| crystal | space group | method | result |
|---|---|---|---|
| hexagonal Ba3Ir | P6_3/mcm | r2SCAN+rVV10 | states at the Fermi level per eV per atom of its element (Ba 5d) 0.62; states at the Fermi level per eV per atom of its element (Ir 5d) 0.15 |
| tetragonal Sc3PtAg2 | P4/mmm | r²SCAN | reflectance (450 nm) 29 %; reflectance (550 nm) 37 %; reflectance (633 nm) 52 %; reflectance (650 nm) 53 % |
| tetragonal CsTaCl2F4 | P4_2/mcm | r2SCAN shifted to the HSE06 gap | refractive index at 589 nm (across c) 1.61; refractive index at 589 nm (along c) 1.54 |
| trigonal AgScP2Se6 | P-31c | r2SCAN+rVV10 | shear modulus 15.6 GPa; Young's modulus 39.5 GPa; Poisson ratio 0.27; density 4.71 g/cm³; hydrostatic bulk modulus 24.0 GPa; universal anisotropy index 1.6 |
| trigonal NiAuGe2 | P-3m1 | r²SCAN | states at the Fermi level 0.41 per eV per atom |
| KGdTeSe | R3m | r2SCAN+rVV10 | electron mass (in the ab plane) 0.59 m_e; electron mass (along c) 0.89 m_e |
| hexagonal Pd2Sn | P6_3/mmc | r²SCAN | electrons per atom (filled shells, Pd 4d) 9.4; band centre from the Fermi level (filled shells, Pd 4d) -3.17 eV; electrons per atom (filled shells, Sn 5s) 1.3; band centre from the Fermi level (filled shells, Sn 5s) -8.24 eV; electrons per atom (filled shells, Sn 5p) 2.6; band centre from the Fermi level (filled shells, Sn 5p) -3.94 eV |
| orthorhombic Ag2CdSnTe2Se2 | Fmm2 | HSE06 with spin–orbit coupling | hole mass in the heaviest direction 2.1 m_e; hole density of states mass 0.35 m_e; effective density of valence states at 300 K 5.2e+18 per cm³ |